Ti2W in P21/m, monoclinic, (010) surface, 11.2 Å film; EAM (force field); surface energy 1.68 J/m^2
Fe2Pt4Ni3 in C2/m, monoclinic, neutral Vac_Fe, 36-atom cell, from the pure elements; HSE06 (remark: doubtful: it includes the strain energy of another functional's geometry); defect formation energy 1.84 eV
MgHgZnSe3 in P3m1, trigonal, Tl_Hg, 1 in 4; r2SCAN; lattice parameter a 4.201 Å; lattice parameter c 10.43 Å; average of the 4 shortest interatomic distances from the doping site 2.803 Å; ΔV/V (per-atom volumes) 1.762 %
Sc4Ag2CuAl in R-3m, Zn substituting for Ag, 1 in 8; PBEsol; D(E) averaged from about 0.4 eV below to about 0.4 eV above EF 0.853 states/eV per atom
La2Ir2Pt2P3 in I-4m2, tetragonal, Se_P (5-fold site), 1 in 12; PBEsol (remark: doubtful: it relaxed to a cell whose proportions differ from the given one's by over 8%); D(E) averaged from about 0.4 eV below to about 0.4 eV above EF 0.359 states/eV per atom
Ti6TlSnC2 in Fm-3m, cubic; r2SCAN; formation enthalpy -0.63 eV per atom
hexagonal TiB2, Br_B, 1 in 16; r2SCAN; D(E) averaged from about 0.4 eV below to about 0.4 eV above EF 0.357 states/eV per atom
pyrite-type PbO2, Zn_Pb, 12.5% Zn; PBEsol; net spin magnetisation per cell 2.074 μ_B; maximum atom-resolved spin moment 0.246 μ_B
MgHgZn2Se4 in I-4, tetragonal; PET-MAD-S 1.6+D3(BJ) (machine-learned potential); cell volume per atom 24.8 Å³/atom
HfCoAs in Pnma; HSE06; D(E) averaged from about 0.4 eV below to about 0.4 eV above EF 0.210 states/eV per atom
MgZrO3 in R-3, rhombohedral, (11-20) surface, 10.7 Å film; PBEsol; ionization potential 6.37 eV
Pt2Ni3Al5 in P4/mmm, tetragonal, (101) surface, 11.6 Å film; HSE06; D(E) averaged from about 0.2 eV below to about 0.2 eV above EF 0.303 states/eV per atom
RbTlI2 in R3m, rhombohedral, Pb_Tl, 1 in 7; r2SCAN; substitutional energy 1.75 eV
Co2ZnAl3 in P4/mmm, tetragonal, (110) surface, 4.0 Å film; r2SCAN (remark: doubtful); D(E) averaged from about 0.2 eV below to about 0.2 eV above EF 0.358 states/eV per atom; spin polarization near EF -25.18 %
HgZnS2 in Pmc21, orthorhombic, (010) surface, 13.8 Å film; GW (G₀W₀@PBE); calculated smallest direct gap 2.112 eV
Fe3B in Pnma; GAM; D(E) averaged from about 0.4 eV below to about 0.4 eV above EF 0.645 states/eV per atom; spin polarization near EF -49.96 %; maximum atom-resolved spin moment 2.500 μ_B
CsTiO6I in P312, (11-20) surface, 5.2 Å film; vdW-DF2; calculated band gap Eg 2.24 eV
InS in Pnnm, orthorhombic, Ti_In, 25% Ti; LDA; net spin magnetisation per cell 0.976 μ_B; maximum atom-resolved spin moment 0.574 μ_B
Ir3NiSi2 in P-4m2, neutral Ir-on-Si antisite, 24-atom cell; AM05; D(E) averaged from about 0.4 eV below to about 0.4 eV above EF 0.674 states/eV per atom
PdNi3 in R-3m, rhombohedral; LDA; D(E) averaged from about 0.2 eV below to about 0.2 eV above EF 1.698 states/eV per atom; mean Fermi speed 2.453 10⁵ m/s; spin polarization near EF -76.53 %; maximum atom-resolved spin moment 0.673 μ_B
Sr2Ag2ZrS5 in C2/m, monoclinic, (010) surface, 5.8 Å film; PET-MAD-S 1.6 (machine-learned potential); surface energy 0.88 J/m^2
Sr2IrN2 in I4/mmm, tetragonal, neutral Vac_Ir, 25-atom cell; HSE06; D(E) averaged from about 0.4 eV below to about 0.4 eV above EF 0.332 states/eV per atom
Ba5Ga2Bi5 in C2/m, (110) surface, 9.0 Å film; PET-OMAD-S (machine-learned potential); surface energy 0.46 J/m^2
CaRuAsF in P4/nmm; r2SCAN; cell volume per atom 16.6 Å³/atom